crystal  space group  system  functional  maximum directional lattice thermal conductivity at room temperature from the Boltzmann transport equation with r2SCAN [W/mK]  directionally averaged lattice thermal conductivity κl at room temperature for a monoisotopic composition (Peierls–Boltzmann equation, r2SCAN) [W/mK]  fractional four-phonon contribution to the inverse lifetime of heat-carrying phonons at room temperature from Boltzmann transport theory at the r2SCAN level [%]  r2SCAN BTE mean free path Λ50 at 50% thermal conductivity accumulation at room temperature [nm]  r2SCAN phonon thermal conductivity in the a direction at room temperature from Boltzmann transport theory [W/mK]  κL along b at room temperature (r2SCAN, phonon BTE) [W/mK]
Ag1 Cu1 Ge1 Mg1 Te4  I-4, #82  temperature: 300  DFT (r2SCAN)  2.49  2.45  19.8  91.6  2.49  2.49
Ta-Pt-Ga compound TaPtGa  F-43m, #216  temperature: 300  DFT (r2SCAN)  30.41  30.89  5.0  86.6  30.41  30.41